formula, space group, case, functional, remark, threshold energy hν for an absorption coefficient of 1 per micron [eV]
orthorhombic Sb2O3, Pccn, -, "r²SCAN with independent particles and HSE06's gap, where absorption reaches 1 per μm", -, 3.42
SnO, P2_1/c, -, "r²SCAN with independent particles and HSE06's gap, where absorption reaches 1 per μm", "by direct transitions alone, 0.48 eV above the indirect gap", 2.58
RbBe2F5, C2, "gap: HSE06, wavelength: 589, thickness: 500", "r²SCAN with independent particles and HSE06's gap, where absorption reaches 1 per μm", "by direct transitions alone, 0.09 eV above the indirect gap", 9.54
AuSiP, R3m, -, "r²SCAN+rVV10 with independent particles and HSE06's gap, where absorption reaches 1 per μm", "by direct transitions alone, 0.20 eV above the indirect gap", 1.58